With DFT (PBEsol), we obtain for diffusion of the Rh self-interstitial along the coincidence interface of RhAl(110) with O-terminated α-quartz SiO2(0001) (commensurate 10:6 interface supercell, rotated 0°, SiO₂ strained 0.9%/-1.1%) (remark: the same calculation in r2SCAN missed its lab check; an idealized interface; metastable, as the host can rebuild around the defect; not relaxed in its magnetic state) a segregation energy relative to the same defect in bulk RhAl (negative = favourable) of -6.28 eV.

Calculations on the Al interstitial migrating along the Σ3 (112)[11̄0] symmetric tilt boundary of a bicrystal of CsCl-type RhAl with DFT (r2SCAN) (remark: not checked against measurements) yield a segregation energy relative to the same defect in bulk RhAl (negative = favourable) of -3.16 eV.